| formula | space group | system | theory | remark | result |
|---|---|---|---|---|---|
| Al(CH$_{3}$) adsorbate on the CoAl(110) slab with mixed Al–Co termination and a pre-existing Al adlayer of 14.3 atoms/nm² | - | 0.91 nm² cell | r²SCAN+rVV10//rev-vdW-DF2 | the same calculation in rev-vdW-DF2 missed its lab check on clean surfaces; the slab's lower magnetic state isn't used | formation energy referenced to solid Al and gas-phase CH$_{4}$ and H$_{2}$ -0.12 eV; shift in adsorption energy vs. the clean surface (positive if weaker) 0.89 eV |
| zinc-blende ZnS | F-43m | interstitial B, in the lowest form on its migration path | DFT-HSE06 | a rival form or path lies close; not checked against measurements | trace of the relaxation volume tensor for q = -1, E$_{F}$ at the VBM 18.8 Å^3; V$_{rel}$ (q = -1, E$_{F}$ = CBM) 8.7 Å^3 |
| ion-pair process e⁻ + LaCl$_{3}$(CO) → [LaCl$_{3}$]⁻ + [CO]⁺ + e⁻ (gas phase) | - | - | PBE0-D3(BJ)//ωB97X-D3(BJ) | not checked against measurements | thermochemical threshold at 0 K 13.00 eV |
| the gas-phase reaction Co(OAc)3 → Co(OAc)2 + OAc | - | - | a collision-limit estimate on ωB97M(2)//PBE0-D3(BJ) | not checked against measurements | log10 of the upper limit to the high-pressure-limit rate constant (s⁻¹) at 400 °C -0.7 |
| transition state for the gas-phase protolysis reaction Al(C$_{2}$H$_{5}$)(NH$_{2}$)$_{2}$ + NH$_{3}$ → Al(NH$_{2}$)$_{3}$ + C$_{2}$H$_{6}$ | - | singlet path | ωB97X-D3(BJ) | - | bond-forming H···C distance 1.45 Å; Mayer bond index for the forming H-C bond 0.39 |
| 4H-carborundum | P6$_{3}$mc | complex of a B-for-C substitution and a Cl-for-C substitution (B$_{C}$–Cl$_{C}$), 4H polytype, charge +1, spin 1/2, on the hexagonal site of C and the quasi-cubic site of C, about Cs symmetry, nucleus: B with 4 Si at 1.85 to 1.94 Å, part of the defect, 5.39 Å from the atom with the most spin | DFT-HSE06 | in a test radical the isotropic part was over 25% off the all-electron value | A(¹¹B) principal value (smallest in magnitude) -0.14 MHz; middle ¹¹B hyperfine tensor eigenvalue (ordered by magnitude) -0.16 MHz; largest-magnitude principal value of the ¹¹B hyperfine tensor 0.26 MHz; core-polarization contribution to the ¹¹B isotropic hyperfine coupling constant -0.07 MHz |
| tungsten semicarbide | P-31m | Sc diffusion via vacancies, on W's site, paired with a vacancy of W | DFT-r2SCAN | not checked against measurements; activation energies built on it missed their lab check | E$_{m}$ in the (001) plane 3.20 eV; upper bound on the barrier to 3D long-range migration, E$_{m}$ 3.28 eV; peak energy of the highest impurity–vacancy exchange step, measured from the most strongly bound impurity–vacancy pair 2.33 eV |
| TiO$_{2}$(001) (anatase, hydroxylated, terminal OH at 4.7 nm⁻²) | - | C atom (in C8H20N2Ti; bonded to 3 H and C; one of 4 alike) of the adsorbed product of the step O-H* + O-Ti(NEt2)3* → (O)2Ti(NEt2)2* + HNEt2 (earlier: Ti(NEt2)4 binds at O-H and loses NEt2 as HNEt2), coverage 0.78 per nm² | r²SCAN+rVV10 | the real surface's full reconstruction is left out; the product may have lower forms | C–H bond length 1.09 Å; C–C bond length 1.52 Å; Δz above the uppermost heavy atom of the adsorbate-free surface 3.5 Å |